Simulation summary

Compound  Space group  System  Functional  Specific surface energy [J/m²]
TbMgGa3  I-4m2  (116) facet  DFT (r2SCAN)  0.89
Hf3O3N2  Cmcm  (023) surface  DFT (r2SCAN)  1.29
molybdenum trichloride  P-31c  (0001) facet  r2SCAN+U+rVV10  0.11
ZrCuGe  Pnma  (210) surface  DFT-PBEsol  1.74